Calculated properties

* hydrogenated amorphous silicon carbide (SiC:H) with 42% H (modelled as Si40C44H60), reaction Si-Si + H2S → Si-SH + H-Si of one molecule with one Si-Si bond, at one 2.21 Å bond picked for a low transition state, with the attacked Si bonded to 1 H, 2 C and 1 Si, and the leaving Si to 3 C and 1 Si at angles of 88°, 100° and 115° to the bond: rev-vdW-DF2 on r2SCAN+rVV10 geometries (remark: barely checked against measurements; the glass is a bond-switching model; other bonds change too; probably about 0.2 eV too low, to judge by coupled cluster on molecules; the attacked bond doesn't fully break) reaction barrier measured from the free molecule and the empty glass 1.13 eV, ΔE‡ relative to the molecule's lowest minimum beside the bond 1.01 eV
* gaseous Rh(hfac)(C2H4), name: (ethylene)(hexafluoroacetylacetonato)rhodium: G0W0@ωB97X-D3(BJ)//ωB97X-D3(BJ) (remark: not checked against measurements) binding energy of the occupied level numbered 19 from the HOMO, degenerate sets counted once 16.9 eV, binding energy of the occupied level numbered 20 from the HOMO, degenerate sets counted once 17.0 eV, binding energy of the occupied level numbered 21 from the HOMO, degenerate sets counted once 17.4 eV, binding energy of the occupied level numbered 22 from the HOMO, degenerate sets counted once 18.5 eV, binding energy of the occupied level numbered 23 from the HOMO, degenerate sets counted once 18.6 eV, binding energy of the occupied level numbered 24 from the HOMO, degenerate sets counted once 20.0 eV
* a-Al2O3 on a-InGaZn4O7, N on O's site with added H (charge +5; spin moment 1 μB; 1.1 Å into the amorphous InGaZn4O7 from the interface; nearest its centre are O at 0.9 Å, H at 1.3 Å and N at 1.3 Å) in a stack: PBEsol on HSE06 geometries (remark: atoms' shifts narrowly missed their lab check; one small model of the interface; includes a wider rearrangement of the stack; atoms move off their sites) initial-state shift in the 2p binding energy of one zinc atom caused by the defect centered 3.3 Å away 1.08 eV, initial-state shift in the 1s binding energy of one oxygen atom caused by the defect centered 3.3 Å away 0.76 eV, initial-state shift in the 1s binding energy of one oxygen atom caused by the defect centered 3.4 Å away 0.14 eV, initial-state shift in the 2p binding energy of one aluminum atom caused by the defect centered 3.5 Å away 1.06 eV, initial-state shift in the 2p binding energy of one aluminum atom caused by the defect centered 3.6 Å away 0.97 eV, initial-state shift in the 2p binding energy of one aluminum atom caused by the defect centered 3.7 Å away 0.79 eV
* reaction AlH3(N(CH3)3)* → AlH3* + N(CH3)3* on Ru(0001) precovered with 9.8 O per nm², simulation cell of 1.02 nm² in the surface plane: r2SCAN+rVV10//rev-vdW-DF2 (remark: the same calculation in rev-vdW-DF2 missed its lab check on clean surfaces' barriers; the barrier may be too high, as the path starts above the reactants' lowest state) difference in gas-referenced transition-state energy between the covered and clean surfaces (covered − clean) 0.66 eV
* O vacancy (V_O) near the interface in La-doped HfO2 on SiO2 on Si(001), 0.3 Å into the amorphous SiO2 from interface 3, the second interface of SiO2 with HfO2, total charge 0, reaction: the O vacancy + H2 → 2 H on its cations: RPBE + transition-state theory with a kT/h prefactor (remark: one path at one site in one model; not checked against measurements) log10 of the ZPE-corrected forward rate constant in s⁻¹ at 125 °C 11.0, log10 of the ZPE-corrected forward rate constant in s⁻¹ at 400 °C 12.0, log10 k_−1 (k_−1 in s⁻¹, reverse step, ZPE-corrected) at 125 °C 0.1, log10 k_−1 (k_−1 in s⁻¹, reverse step, ZPE-corrected) at 400 °C 5.6
* a single Hf adatom on monolayer 1T-ZrS2: DFT-PBEsol (remark: the same calculation in r2SCAN+rVV10 missed its lab check on barriers) minimum activation energy for surface diffusion by hopping 0.987 eV
* InGaZnO4 [P2/m], Ga on Zn's site next to interstitial O, with its cations ordered, net spin 0 μB at charge +1 and 1 μB at charge 0, in a metastable form at charge +1: DFT-r2SCAN (remark: one charge is never the lowest (negative U); the pair isn't bound at some charges; one vibration describes it poorly; from an extrapolated curve; such values missed their lab check) S_HR in charge state +1, from the geometry of charge state 0 48, S_HR in charge state 0, from the geometry of charge state +1 100
* OH-terminated α-cristobalite SiO2(101) with 4.9 single Si-OH groups per nm², band of the O-H stretch of weakly hydrogen-bonded OH bonded to Mo and Si (one mode per cell) at the reacting site after the step O-MoOCl3* + H → O-MoOCl2* + HCl (earlier: MoOCl4 binds at O-H and loses Cl as HCl), lateral cell size 1.6 nm²: rev-vdW-DF2 (remark: not checked against measurements; the product may have lower forms) infrared intensity per cell for polarization perpendicular to the surface 0.6 km/mol